DFT results

Formula & Case & Theory & Remark & Order of magnitude, log10(k/s⁻¹), of the forward rate with zero-point vibrational energy correction at 125 °C & Order of magnitude, log10(k/s⁻¹), of the forward rate with zero-point vibrational energy correction at 400 °C \\
\hline
V_O defect in the interface region of a-HfO₂ on a-In₂O₃ & 5.4 Å into the amorphous HfO2 from interface 1, total charge +1, reaction: H in the O vacancy → the vacancy + H on a nearby anion & r2SCAN + transition-state theory with a kT/h prefactor & one path at one site in one model; not checked against measurements & -16.9 & -4.5 \\